DFT results

DFT-r2SCAN run on In1 La1 Si1 (Imma) finished: volumetric mass density = 6.16 g/cm3, decomposition energy (negative if stable) = 24 meV per atom, cohesive energy per atom = 4.34 eV per atom, total DOS at the Fermi energy = 0.26 per eV per atom
DFT-r2SCAN run on Er2 Ge1 Rh3 (R-3m) finished: volumetric mass density = 11.47 g/cm3, total DOS at the Fermi energy = 0.53 per eV per atom
DFT-r2SCAN run on B27-titanium monoboride finished: volumetric mass density = 4.60 g/cm3, decomposition energy (negative if stable) = -24 meV per atom, cohesive energy per atom = 6.33 eV per atom, total DOS at the Fermi energy = 0.45 per eV per atom [lab value: density = 4.52 g/cm³, cohesive energy = 6.05 eV per atom (298 K)]
DFT (LDA) run on Zr2CoAg2 (I4/mmm) finished: volumetric mass density = 9.11 g/cm3, total DOS at the Fermi energy = 0.95 per eV per atom
r²SCAN+rVV10 run on defect chalcopyrite HgIn2Te4 finished: volumetric mass density = 6.35 g/cm3, decomposition energy (negative if stable) = -16 meV per atom, cohesive energy per atom = 2.67 eV per atom [lab value: density = 6.3 g/cm³ (defect chalcopyrite, structure assignment uncertain)]
DFT-r2SCAN run on P2 Ru6 Si1 (P-62m) finished: volumetric mass density = 9.69 g/cm3, cohesive energy per atom = 5.87 eV per atom, total DOS at the Fermi energy = 0.641 per eV per atom
DFT-r2SCAN run on As1 Ni1 Rh1 (P4/nmm) finished: volumetric mass density = 10.01 g/cm3, decomposition energy (negative if stable) = -42 meV per atom, cohesive energy per atom = 4.75 eV per atom, total DOS at the Fermi energy = 0.14 per eV per atom [lab value: density = 10.09 g/cm³ (zaccariniite, Cu2Sb type, synthetic, directly measured)]
r²SCAN+rVV10 run on α-strontium dibromide finished: volumetric mass density = 4.33 g/cm3, decomposition energy (negative if stable) = -830 meV per atom, cohesive energy per atom = 4.06 eV per atom [lab value: density = 4.216 g/cm³ (tetragonal, 298 K), cohesive energy = 263.6 kcal/mol]
DFT-r2SCAN run on AcMg2Pd2 (I4/mmm) finished: volumetric mass density = 7.22 g/cm3, decomposition energy (negative if stable) = -13 meV per atom, cohesive energy per atom = 3.71 eV per atom, total DOS at the Fermi energy = 0.41 per eV per atom
DFT-PBE run on Cu1 Te4 Zn3 (P-43m) finished: volumetric mass density = 5.62 g/cm3, decomposition energy (negative if stable) = 35 meV per atom, cohesive energy per atom = 2.40 eV per atom, total DOS at the Fermi energy = 0.45 per eV per atom
DFT-r2SCAN run on Al1 Ca1 Ga1 O4 (P2_1/m) finished: volumetric mass density = 4.23 g/cm3, decomposition energy (negative if stable) = 27 meV per atom, cohesive energy per atom = 5.70 eV per atom
DFT-r2SCAN run on B6 Co15 Ir8 (Fm-3m) finished: volumetric mass density = 12.95 g/cm3, decomposition energy (negative if stable) = 54 meV per atom, cohesive energy per atom = 5.76 eV per atom, total DOS at the Fermi energy = 0.69 per eV per atom
DFT-r2SCAN run on AgMg2InTe4 (I-4) finished: volumetric mass density = 4.78 g/cm3, decomposition energy (negative if stable) = 12 meV per atom, cohesive energy per atom = 2.93 eV per atom
DFT-r2SCAN run on α-zirconium phosphite finished: volumetric mass density = 2.89 g/cm3, decomposition energy (negative if stable) = -15 meV per atom, cohesive energy per atom = 5.42 eV per atom
DFT-r2SCAN run on Au1 Cs1 I4 O12 (P-1) finished: volumetric mass density = 5.38 g/cm3, decomposition energy (negative if stable) = 40 meV per atom, cohesive energy per atom = 2.82 eV per atom
DFT-r2SCAN run on YBO3 (R-3c) finished: volumetric mass density = 4.13 g/cm3, decomposition energy (negative if stable) = 32 meV per atom, cohesive energy per atom = 7.11 eV per atom
DFT-r2SCAN run on Na2Pb2O3 (I213) finished: volumetric mass density = 6.97 g/cm3, cohesive energy per atom = 3.69 eV per atom
DFT-r2SCAN run on sodium nickel trifluoride (NaNiF3) (Cmcm) finished: volumetric mass density = 4.20 g/cm3, decomposition energy (negative if stable) = 15 meV per atom, cohesive energy per atom = 4.23 eV per atom
DFT-r2SCAN run on As1 Cs1 Ni1 (Pnma) finished: volumetric mass density = 4.81 g/cm3, decomposition energy (negative if stable) = 7 meV per atom, cohesive energy per atom = 3.18 eV per atom, total DOS at the Fermi energy = 0.37 per eV per atom
DFT-r2SCAN run on Ge1 P1 Zr1 (P4/nmm) finished: volumetric mass density = 6.00 g/cm3, cohesive energy per atom = 5.17 eV per atom, total DOS at the Fermi energy = 0.301 per eV per atom
r²SCAN+rVV10 run on NiAs-type scandium monotelluride (P6_3/mmc) finished: volumetric mass density = 5.66 g/cm3, decomposition energy (negative if stable) = -16 meV per atom, cohesive energy per atom = 4.72 eV per atom, total DOS at the Fermi energy = 0.68 per eV per atom [lab value: density = 5.65 g/cm³ (hexagonal, 298 K)]
DFT-r2SCAN run on Cd1 Cl4 Li2 (Imma) finished: volumetric mass density = 2.95 g/cm3, decomposition energy (negative if stable) = -1 meV per atom, cohesive energy per atom = 3.12 eV per atom
DFT-r2SCAN run on F7 K1 Pb3 (R3m) finished: volumetric mass density = 6.36 g/cm3, decomposition energy (negative if stable) = 35 meV per atom, cohesive energy per atom = 3.99 eV per atom
DFT-r2SCAN run on RbCu4S3 (P4/mmm) finished: volumetric mass density = 5.04 g/cm3, decomposition energy (negative if stable) = 10 meV per atom, cohesive energy per atom = 3.67 eV per atom, total DOS at the Fermi energy = 0.47 per eV per atom [lab value: density = 4.975 g/cm³ (tetragonal, X-ray density)]